Computed values

We ran PET-OMat-S (machine-learned potential) on Al substituting for In in InSn [Pm-3m] (1 in 16) and found that its substitution energy is 0.29 eV.
We ran DFT (LDA) on In₂AlPAs₂ [Cm, #8] (remark: without LO-TO splitting) and found that its highest zone-center phonon is 416 cm-1.
We ran DFT (LDA) on a neutral W vacancy in WMoCuAl5 [P4/mmm] (32-atom cell, from the pure elements) (remark: doubtful: it includes the strain energy of another functional's geometry) and found that its formation energy is 1.41 eV.
When the neutral point defect V(Mo) (next to 2 S, 2 Se and 2 Te) in a sheet of Mo₃SSe₃Te₂ (27-atom cell) is calculated with DFT-PBEsol (remark: doubtful: the k-points may have missed a band edge, or a crossing of bands), the electron affinity is 4.90 eV.
When the (001) surface of stishovite (SiO2) [P42/mnm] (8.0 Å film) is calculated with DFT-PBEsol, the electron affinity is 4.21 eV. Measurements on SiO2 (amorphous) find an electron affinity of 0.9 eV (300 K, approximate).
We ran DFT-PBE on the point defect Ag(Zn) in TiZnGa₂ [P4/mmm, #123] (1 in 8) and found that its lattice constant a is 3.987 Å, its lattice constant c is 3.882 Å, its mean distance from the doped site to its 12 nearest neighbours is 2.816 Å and its change in volume per atom is 0.981 %.
We ran DFT (LDA) on GeSi₂N₄ (010) [P2₁/m, #11] (4.4 Å film) and found that its ionization potential is 6.30 eV.
When Ba4I5Cl3 [Pm] is calculated with DFT (LDA), the volume is 34.7 Å³/atom.